Simulation summary

Q: What does DFT-r2SCAN give for Y on Zr's site next to a vacancy of O in ZrSiO4 (I41/amd) (charge -1) (remark: such values missed their lab check; the frozen core may make Si's shifts 10 to 20% too large)?
A: The Si 2p E_B(defective) − E_B(pristine) in the initial-state picture for an atom 2.4 Å from the defect centre is -0.89 eV and the Si 2p E_B(defective) − E_B(pristine) in the initial-state picture for an atom 3.0 Å from the defect centre is -0.41 eV.